ordered Mg0.125Zn0.875Se in F-43m, point defect Ba(Mg), an ordered alloy, in the growth that favours it most, with chemical potentials relative to the elements of -4.69 eV for Ba and -2.86 eV for Mg by r2SCAN with HSE06 band edges + a polaron self-interaction correction (remark: not converged with the cell's size; not checked against measurements) => formation energy in the +1 charge state with the Fermi level at the valence band maximum 2.06 eV
orthorhombic Sb2Se3 in Pnma, Pb on Sb's site, on the 4c site with 6 Se neighbours at a mean 2.95 Å, in the growth that favours it most, with chemical potentials relative to the elements of -1.32 eV for Pb and -0.71 eV for Sb by r2SCAN+rVV10 with HSE06 band edges (remark: not checked against measurements) => formation energy in the +1 charge state with the Fermi level at the valence band maximum 0.23 eV, formation energy in the -1 charge state with the Fermi level at the valence band maximum 0.72 eV, ΔHf (EF = E_VBM + Eg/2) 0.01 eV
ordered PbZr0.5Ti0.5O3 in R3m, point defect Mn(Zr), in the growth that favours it most, with chemical potentials relative to the elements of -4.33 eV for Mn and -9.04 eV for Zr by r2SCAN with HSE06 band edges (remark: not checked against measurements) => formation energy in the +3 charge state with the Fermi level at the valence band maximum -0.75 eV, formation energy in the +1 charge state with the Fermi level at the valence band maximum -0.11 eV, formation energy in the 0 charge state with the Fermi level at the valence band maximum 0.24 eV, formation energy in the -1 charge state with the Fermi level at the valence band maximum 2.21 eV, formation energy in the -2 charge state with the Fermi level at the valence band maximum 4.43 eV, ΔHf (EF = E_VBM + Eg/2) 0.24 eV
GaAl7N8 in Cm, Mn on Al's site, an ordered alloy, on the 4b site with 4 N neighbours at a mean 1.89 Å, in the growth that favours it most, with chemical potentials relative to the elements of -0.43 eV for Mn and -2.23 eV for Al by r2SCAN with HSE06 band edges (remark: not checked against measurements) => formation energy in the +2 charge state with the Fermi level at the valence band maximum -1.42 eV, formation energy in the +1 charge state with the Fermi level at the valence band maximum -0.30 eV, formation energy in the 0 charge state with the Fermi level at the valence band maximum 1.41 eV, formation energy in the -1 charge state with the Fermi level at the valence band maximum 4.06 eV, formation energy in the -2 charge state with the Fermi level at the valence band maximum 10.07 eV, ΔHf (EF = E_VBM + Eg/2) 1.41 eV
monoclinic ZrO2 in P21/c, interstitial Cl, with the pure elements as reservoirs by HSE (remark: a lower state may be missing; not checked against measurements) => formation energy in the +3 charge state with the Fermi level at the valence band maximum -0.13 eV
ordered Ga0.25Al0.75P in P-43m, point defect S(P), an ordered alloy, in the growth that favours it most, with chemical potentials relative to the elements of -1.78 eV for S and -1.05 eV for P by r2SCAN with HSE06 band edges + a hydrogenic model with r2SCAN's band mass (remark: not checked against measurements) => formation energy in the 0 charge state with the Fermi level at the valence band maximum 1.14 eV
ordered In0.5Al0.5P in P-4m2, point defect Cr(i), in the growth that favours it most, with chemical potentials relative to the elements of -0.4 eV for Cr by r2SCAN with HSE06 band edges (remark: a lower state may be missing; an unsure finite-size correction; not checked against measurements) => formation energy in the +4 charge state with the Fermi level at the valence band maximum 1.14 eV, formation energy in the +3 charge state with the Fermi level at the valence band maximum 0.54 eV
alpha-As2Te3 in C2/m, Ti on As's site, on the 4i site with 6 Te neighbours at a mean 2.87 Å, in the growth that favours it most, with chemical potentials relative to the elements of -2.48 eV for Ti and 0 eV for As by r2SCAN+rVV10 with HSE06 band edges (remark: not converged with the cell's size; not checked against measurements) => formation energy in the -1 charge state with the Fermi level at the valence band maximum 1.58 eV
rhombohedral germanium telluride, point defect O(Te), in the growth that favours it most, with chemical potentials relative to the elements of -2.85 eV for O and -0.08 eV for Te by r2SCAN+rVV10 with HSE06 band edges (remark: not checked against measurements) => formation energy in the -1 charge state with the Fermi level at the valence band maximum 2.22 eV, formation energy in the -3 charge state with the Fermi level at the valence band maximum 2.63 eV, formation energy in the -4 charge state with the Fermi level at the valence band maximum 3.27 eV, ΔHf (EF = E_VBM + Eg/2) 1.55 eV
ordered GeSe0.25S0.75 in P-1, point defect C(i), an ordered alloy, in the growth that favours it most, with chemical potentials relative to the elements of 0 eV for C by r2SCAN+rVV10 with HSE06 band edges (remark: a lower state may be missing; not checked against measurements) => formation energy in the +4 charge state with the Fermi level at the valence band maximum 3.60 eV, formation energy in the +3 charge state with the Fermi level at the valence band maximum 3.08 eV, formation energy in the +2 charge state with the Fermi level at the valence band maximum 2.73 eV, formation energy in the +1 charge state with the Fermi level at the valence band maximum 2.97 eV, formation energy in the 0 charge state with the Fermi level at the valence band maximum 3.41 eV, formation energy in the -1 charge state with the Fermi level at the valence band maximum 3.88 eV
rhombohedral bismuth telluride in R-3m, point defect Cd(Bi), in the growth that favours it most, with chemical potentials relative to the elements of -1.03 eV for Cd and -0.67 eV for Bi by r2SCAN+rVV10 with HSE06 band edges (remark: not checked against measurements) => formation energy in the +1 charge state with the Fermi level at the valence band maximum 1.40 eV, formation energy in the -1 charge state with the Fermi level at the valence band maximum 0.69 eV, ΔHf (EF = E_VBM + Eg/2) 0.27 eV
rutile germanium dioxide, point defect Fe(i), in the growth that favours it most, with chemical potentials relative to the elements of -0.22 eV for Fe by r2SCAN with HSE06 band edges (remark: a lower state may be missing; an unsure finite-size correction; not checked against measurements) => formation energy in the +4 charge state with the Fermi level at the valence band maximum -3.09 eV, formation energy in the +3 charge state with the Fermi level at the valence band maximum -3.01 eV